When the (11-20) surface of CaSiGe in R3m, #160 (11.7 Å thick layer) is calculated with PET-OMat-S (machine-learned potential), the surface energy is 0.86 J/m².
When SbAs4 in C2/m is calculated with DFT-PBEsol, the density of states within about 0.4 eV of the Fermi level is 0.160 states/eV per atom.
When the point defect Si<sub>Ga</sub> in a sheet of GaTeCl (1 in every 12 substituted) is calculated with DFT (r2SCAN), the substitution energy is 1.88 eV.
When a sheet of SnSSe in P3m1 (5 layers) is calculated with PBE+D3(BJ), the mean distance to the nearest neighbour is 2.639 Å, the height between the outermost atoms is 26.82 Å and the mean spacing of the layers is 5.935 Å.